Calculated properties

Formula & Symmetry & Method & Remark & Mixing energy relative to ZrTiO4 and HfTiO4 in the I41md structure [meV atom⁻¹] \\
\hline
HfZrTi2O8 & Imm2 & GGA-PBE & doubtful: the cell and its end members may not have kept one structure & 0.383 \\